1. fluorinated monoclinic HfO2(-111), with 18.3 F per nm², ligand transfer F* + Ga(NMe2)3 → NMe2* + GaF(NMe2)2, which hands NMe2 to a top Hf atom (originally bonded to 5 F and 3 O), 1.31 nm² cell: HSE06-D3(BJ)//r2SCAN+rVV10 (remark: not checked against measurements; the starting site has a lower form; the surface is metastable, as it has a lower form) adsorption energy E_ads prior to reaction, with negative values for exothermic adsorption -1.19 eV, reaction energy ΔE = E(separated products) − E(separated reactants) 0.34 eV, reaction energy from the separated reactants to the adsorbed products, before desorption -1.51 eV, E_des of the gaseous product 1.85 eV, overall reaction energy for the lowest-energy surface structure found, separated reactants to separated products 0.18 eV
2. mono-Cl-terminated Si(100)-(2×1) (one Cl bonded to each dimer atom), etch step (*Ge)2(*GeCl)SiCl + Cl2(g) → (*Ge)2SiCl2 + *GeCl2 (Cl2 breaking the Si-Ge dimer bond; Ge in place of three of the site's Si neighbours), surface unit cell of 1.18 nm²: RPBE//r2SCAN+rVV10 (remark: not checked against measurements) adsorption energy E_ads prior to reaction, with negative values for exothermic adsorption 0.12 eV, ΔE_rxn (separated reactants → product) 0.19 eV, reaction energy from the separated reactants to the product, at the best site found 0.01 eV